Simulation summary

crystal, symmetry, system, method, result
orthorhombic BaFeNiP2, #44, "Cs substituting for Ba, substitution level 1/6", HSE06, electronic density of states near the Fermi level (within about 0.4 eV) 0.343 states/eV per atom; total spin moment per cell 0.000 μB; maximum atom-resolved spin moment 2.808 μB
rhombohedral Mn3Ga4, #166, "neutral Ga-on-Mn antisite defect (11-fold site), periodic cell with 28 atoms", r2SCAN, electronic density of states near the Fermi level (within about 0.4 eV) 0.486 states/eV per atom; spin polarization near the Fermi level -27.36 %; total spin moment per cell 31.6 μB; maximum atom-resolved spin moment 3.296 μB
tetragonal PtPd4InGe, #123, "neutral Pd-on-Ge antisite defect, periodic cell with 28 atoms", PBEsol, electronic density of states near the Fermi level (within about 0.4 eV) 0.686 states/eV per atom
tetragonal Sr2Au4Ge3As, #115, "neutral Au monovacancy (site 1 of 3), periodic cell with 30 atoms", HSE06, electronic density of states near the Fermi level (within about 0.4 eV) 0.335 states/eV per atom
monoclinic Ru2NiAgAl6, #5, "Zn substituting for Al (site 4 of 6), substitution level 1/18", r2SCAN+SOC, electronic density of states near the Fermi level (within about 0.4 eV) 0.220 states/eV per atom
monoclinic Ta3W2Mo3P8, #6, "neutral W-on-Ta antisite defect (site 2 of 3), periodic cell with 32 atoms", HSE06, electronic density of states near the Fermi level (within about 0.4 eV) 0.340 states/eV per atom
TaTi4C5, I4/m, "neutral Ti vacancy, 30-atom cell", PBEsol, electronic density of states near the Fermi level (within about 0.4 eV) 0.277 states/eV per atom
cubic ZrNi4Ag, #216, "Au substituting for Ag, substitution level 1/4", HSEsol, electronic density of states near the Fermi level (within about 0.4 eV) 0.403 states/eV per atom